Computed values

At the SevenNet-l3i5+D3(BJ) (machine-learned potential) level, a neutral Sb vacancy (site 1 of 2) in Al2AsSb in Cm (32-atom cell, from the pure elements) shows a formation energy E_f of 2.7 eV.

At the GGA-PBE level, the neutral H_i defect in ordered Si2.5Ge0.5C2 in No. 8 (vs. pure elements, 30 atoms/cell) shows a formation energy E_f of 0.6 eV.

At the r²SCAN+D3(BJ) level, the neutral Vac_O defect (next to 2 Cd, 1 Mg and 1 Sn) in CdMg2O4Sn in No. 6 (vs. pure elements, 32 atoms/cell) (remark: doubtful: it includes the strain energy of another functional's geometry) shows a formation energy E_f of 4.2 eV.

At the PET-MAD-S 1.6 (machine-learned potential) level, the neutral Mg_Al defect in Al2IrMg in No. 225 (vs. pure elements, 32 atoms/cell) shows a formation energy E_f of 0.4 eV.

At the r²SCAN level, the neutral Vac_N defect (next to 3 Ta and 3 W) in N3TaTiW in No. 156 (vs. pure elements, 24 atoms/cell) shows a formation energy E_f of 4.0 eV.

According to PET-OMAD-S (machine-learned potential), the neutral Hf_Ti defect in HfN3Ti2 in No. 164 (vs. pure elements, 24 atoms/cell) has a formation energy E_f of 0.2 eV.

According to DFT-LDA, the neutral Vac_Ge defect (site 6 of 7) in ordered Si0.125Ge0.875 in No. 8 (32-atom supercell, Ge-rich conditions) (remark: doubtful: it includes the strain energy of another functional's geometry) has a formation energy E_f of 2.6 eV.

According to GGA-PBEsol, the neutral Vac_Ge defect (site 1 of 3) in ordered WGe0.75Si1.25 in No. 8 (vs. pure elements, 36 atoms/cell) has a formation energy E_f of 1.8 eV.

According to GGA-PBE, a neutral C vacancy (next to 3 Hf, 1 Nb and 2 Ta) in Hf2TaNbC4 in P2/m (32-atom cell, from the pure elements) (remark: doubtful: it includes the strain energy of another functional's geometry) has a formation energy E_f of 1.0 eV.

At the GGA-PBE level, the neutral Vac_O defect in CuNaO in No. 139 (vs. pure elements, 36 atoms/cell) shows a formation energy E_f of 3.9 eV.

According to GGA-PBEsol, the neutral Vac_Na defect (site 1 of 3) in Na2O3Se in No. 150 (vs. pure elements, 36 atoms/cell) has a formation energy E_f of 3.8 eV.

According to r²SCAN+D3(BJ)-ATM, the neutral Vac_Sn defect (site 1 of 2) in O4Sn3Zn in No. 25 (vs. pure elements, 32 atoms/cell) (remark: doubtful: it includes the strain energy of another functional's geometry) has a formation energy E_f of 2.3 eV.

According to GGA-PBEsol, a neutral Ge vacancy in Cu2Sb-type MnAlGe in P4/nmm (24-atom cell, from the pure elements) has a formation energy E_f of 2.3 eV.

According to PBE+D3(BJ), the neutral Vac_Se defect in Se in No. 152 (27-atom supercell at -0.8% equibiaxial strain parallel to (0001), pure elements as reservoirs) (remark: doubtful: it includes the strain energy of another functional's geometry) has a formation energy E_f of 1.2 eV.

At the GGA-PBEsol level, the neutral Ge_Te defect (site 1 of 2) in Ge7SeTe6 in No. 146 (vs. pure elements, 28 atoms/cell) (remark: doubtful) shows a formation energy E_f of 1.1 eV.

According to r²SCAN+rVV10, a neutral Zn-on-Mg antisite (site 2 of 2) in MgZn2O3 in Cm (36-atom cell, from the pure elements) has a formation energy E_f of 2.5 eV.